PBEsol predicts that Ge5C3 [P-43m] has a cell volume per atom of 15 Å^3/atom.